DFT results

[r2SCAN] Ni2CoCr [I-4m2, No. 119]: width of hyperbolic range = 0.00 eV, mean interband ε2 from 800 to 2500 nm = 50
[r2SCAN] Al2Au4ScCa [R-3m, No. 166]: nearest neighbours (Au–Al) = 2.71 Å, nearest neighbours (Sc–Au) = 2.74 Å, nearest neighbours (Ca–Au) = 3.07 Å
[r2SCAN] In7Mn8La21C12 [Fm-3m, No. 225]: nearest neighbours (Mn–C) = 1.92 Å, nearest neighbours (La–C) = 2.67 Å, nearest neighbours (La–In) = 3.42 Å
[HSE06] VCl3·6H2O [P21/c, No. 14]: calculated band gap = 3.42 eV